Calculated properties

- non-crystalline Ga-Zn oxide of metal composition Ga:Zn = 1:5, Zn atom (with a share of the trapped electrons; neighbours O at 1.93 and 1.98 Å; nearest metal Zn at 2.53 Å; 1.45 Å from the defect) at an O vacancy (charge 0; the missing O was bonded to 4 Zn; nearest metals Zn at 1.5 Å, Zn at 1.7 Å, Zn at 2.0 Å, Zn at 2.1 Å and Zn at 2.8 Å): r2SCAN ΔSCF (remark: not checked against measurements; a learned potential made the glass) XPS chemical shift ΔE$_b$ of the Zn 2p level relative to its mean in the defect-free film 0.65 eV
- amorphous InGaZnO4 of low density (4.75 g/cm³), Zn atom (with a share of the trapped electrons; neighbours O at 1.95, 2.04 and 2.04 Å; nearest metal Ga at 2.55 Å; 1.67 Å from the defect) at an O vacancy (charge 0; the missing O was bonded to 1 Ga and 2 Zn; nearest metals Ga at 1.5 Å, Zn at 1.7 Å, Zn at 2.8 Å, In at 3.1 Å and Ga at 3.6 Å): HSE06 ΔSCF on r2SCAN geometries (remark: not checked against measurements; a learned potential made the glass) XPS chemical shift ΔE$_b$ of the Zn 2p level relative to its mean in the defect-free film 0.01 eV
- amorphous In-Ga-Zn oxide (In:Ga:Zn = 3:1:2), Zn atom (neighbours O at 1.98, 2.00, 2.09 and 2.33 Å; H at 1.67 Å; nearest metal Ga at 2.99 Å; 1.67 Å from the defect) at an O vacancy holding one H (charge -1; as H on metal; the missing O was bonded to 2 In, 1 Ga and 1 Zn; nearest metals Ga at 1.9 Å, Zn at 1.9 Å, In at 2.1 Å, In at 2.3 Å and In at 3.7 Å): r2SCAN ΔSCF (remark: not checked against measurements; a learned potential made the glass; metals trap two of the electrons, and in HSE06 such forms are almost never as stable as charge +1; without the cell's charged background, about 0.2 eV higher per unit of positive charge) XPS chemical shift ΔE$_b$ of the Zn 2p level relative to its mean in the defect-free film 0.23 eV
- a-InGaZnO (In:Ga:Zn = 2:1:2), metal atom (of those within 4 Å) whose 1s level changes most at interstitial H (charge +1): LAK ΔSCF on r2SCAN geometries (remark: not checked against measurements; a learned potential made the glass; without the cell's charged background, about 0.2 eV higher per unit of positive charge; some sites aren't minima in HSE06; some sites include a lasting rearrangement of the glass) Zn 2p core-level shift (CLS) averaged over 7 Zn sites and referenced to the mean Zn binding energy in the defect-free film -0.01 eV, Zn 2p binding energy minus its mean value in the defect-free film (minimum over 7 Zn sites) -0.46 eV, shift in Zn 2p core-electron binding energy (ΔCEBE) from the Zn average of the film without defects, maximum of 7 zinc sites 0.22 eV
- a-InGaZnO (In:Ga:Zn = 1:3:6), Zn atom (with a share of the trapped electrons; neighbours O at 1.94, 1.94 and 2.37 Å; nearest metal Ga at 2.36 Å; 1.82 Å from the defect) at an O vacancy holding one H (charge -1; as H on metal; the missing O was bonded to 2 Ga and 2 Zn; nearest metals Ga at 1.3 Å, Zn at 1.8 Å, Zn at 2.0 Å, Zn at 3.1 Å and Ga at 3.6 Å): r2SCAN ΔSCF (remark: not checked against measurements; a learned potential made the glass; metals trap two of the electrons, and in HSE06 such forms are almost never as stable as charge +1; includes a lasting rearrangement of the glass; without the cell's charged background, about 0.2 eV higher per unit of positive charge) XPS chemical shift ΔE$_b$ of the Zn 2p level relative to its mean in the defect-free film 0.38 eV
- non-crystalline In-Zn oxide of metal composition In:Zn = 1:1, Zn atom (with a share of the trapped electrons; neighbours O at 1.98, 2.06 and 2.10 Å; nearest metal Zn at 2.62 Å; 4.12 Å from the defect) at interstitial H (charge -1; as a hydroxyl; nearest metals Zn at 2.0 Å, In at 2.4 Å, In at 2.7 Å, In at 2.7 Å and In at 3.0 Å): LAK ΔSCF on r2SCAN geometries (remark: not checked against measurements; a learned potential made the glass; metals trap two of the electrons, and in HSE06 such forms are almost never as stable as charge +1; without the cell's charged background, about 0.2 eV higher per unit of positive charge) XPS chemical shift ΔE$_b$ of the Zn 2p level relative to its mean in the defect-free film 0.10 eV
- amorphous In-Ga-Zn oxide (In:Ga:Zn = 2:1:1), Zn atom (neighbours O at 1.87, 1.93 and 1.96 Å; nearest metal Zn at 3.13 Å; 2.93 Å from the defect) at interstitial H (charge +1; as a hydroxyl; nearest metals Zn at 2.3 Å, Ga at 2.4 Å, Zn at 2.9 Å, Zn at 3.0 Å and In at 3.0 Å): r2SCAN ΔSCF (remark: not checked against measurements; a learned potential made the glass; the structure isn't a minimum in HSE06; without the cell's charged background, about 0.2 eV higher per unit of positive charge) XPS chemical shift ΔE$_b$ of the Zn 2p level relative to its mean in the defect-free film 0.67 eV
- wurtzite zinc(II) oxide, pair made of interstitial H and S incorporated on the O sublattice, charge +1, atom: Zn with 3 O at 1.88 to 2.39 Å, 1 S at 2.22 Å and 2 Zn at 2.71 to 2.72 Å, 2.2 Å from the defect: r2SCAN ΔSCF (remark: such values missed their lab check, which had only other elements) Zn 2p core-level shift relative to the perfect crystal 1.34 eV, initial-state contribution to the Zn 2p core-level shift relative to the perfect crystal 1.90 eV, final-state relaxation contribution to the Zn 2p BE shift from the perfect-lattice value -0.56 eV
- a-InGaZnO (In:Ga:Zn = 2:1:3), Zn atom (neighbours O at 1.92, 1.99 and 2.00 Å; nearest metal Zn at 2.80 Å; 3.41 Å from the defect) at an O vacancy (charge +2; the missing O was bonded to 2 In, 1 Ga and 1 Zn; nearest metals In at 2.2 Å, Ga at 2.3 Å, In at 2.3 Å, Zn at 2.9 Å and Zn at 3.4 Å): LAK ΔSCF on r2SCAN geometries (remark: not checked against measurements; a learned potential made the glass; includes a lasting rearrangement of the glass; without the cell's charged background, about 0.2 eV higher per unit of positive charge) XPS chemical shift ΔE$_b$ of the Zn 2p level relative to its mean in the defect-free film 0.77 eV